DFT results

| crystal | space group | system | theory | remark | result | experimental value |
|---|---|---|---|---|---|---|
| Li2PdF3Cl | Amm2 | - | PBEsol+DMFT | - | largest lasting moment of a d shell in the paramagnet 0.550 μB; largest instantaneous moment of a d shell 0.952 μB | - |
| ordered PbSi0.25Ge0.75 | P3m1 | - | MS-B86bl | - | density of states within about 0.2 eV of the Fermi level 0.166 states/eV per atom | - |
| AlLaB2O6 | R-3 | - | DFT-PBEsol | - | static permittivity 15.9 | - |
| In6NP5 | P3m1 | - | hybrid DFT (HSE06) | - | energy of formation -0.16 eV per atom | - |
| SiO2 | I4/m | - | evGW0@PBEsol | - | calculated band gap 9.63 eV | SiO2 (phase not stated): band gap = 9.0 eV (indirect) |
| Al2CS | P-4m2 | - | PET-OMAD-S+D3(BJ) (machine-learned potential) | without LO-TO splitting | top optical phonon 735 cm⁻¹ | - |
| AlMoNb4 | P4/mmm | - | DFT-PBEsol | - | energy of formation -0.11 eV per atom | - |
| Zn3Ag2Ni | P4/mmm | - | SevenNet-0 (machine-learned potential) | - | elastic constant C44 17.04 GPa; Poisson's ratio (Hill average) 0.429; longitudinal speed of sound in a polycrystal 3.712 km/s; transverse speed of sound in a polycrystal 1.311 km/s; elastic Debye temperature 180.7 K | - |
| GaAu2CaGe | I4mm | lattice parameters set to CaRh2GaGe values | DFT (r2SCAN) | - | resistivity at 300 K 18.9 μΩ cm | - |
| In2AlMgSr2 | Cm | - | MS-PBEl | - | density of states within about 0.2 eV of the Fermi level 0.407 states/eV per atom | - |
| NbTiN2 | Pmma | - | DFT (r2SCAN) | - | energy of formation -1.56 eV per atom | - |
| SnMnIn | P4/nmm | - | hybrid DFT (HSE06) | - | calculated band gap 0.00 eV | - |